Simulation summary

With r2SCAN+rVV10, we obtain for the reaction O-AlMe(OiPr)* + N2O → O-Al(OMe)(OiPr)* + N2 (oxidant's insertion; following O-H* + AlMe2(OiPr) → O-AlMe(OiPr)* + CH4; the grafted Al is bonded to one O and one OH of the surface) on hydroxylated α-Al2O3(0001) slab carrying 15.3 bridging OH groups per square nanometre (cell area 1.37 nm²) (remark: charges from the smooth valence density) a Bader charge on the reacting Al atom in the transition state of 2.48 e, a Bader charge on the reacting C atom in the transition state of -0.41 e, a Bader charge on the reacting N atom in the transition state of 0.04 e and a Bader charge on the reacting O atom in the transition state of -0.63 e.
With r2SCAN+rVV10, we obtain for the reaction GeH4(g) → GeH3* + H* (dissociative adsorption; GeH3 goes to the Al atom and H to the N atom) at two top atoms that face each other across a trough (bare Al and bare N) on clean AlN(10-10) (1.23 nm² cell) a Bader charge of the reacting Al atom at the transition state of 2.42 e, a Bader charge of the reacting N atom at the transition state of -2.30 e, a Bader charge of the reacting Ge atom at the transition state of 0.97 e and a Bader charge of the reacting H atom at the transition state of 0.02 e.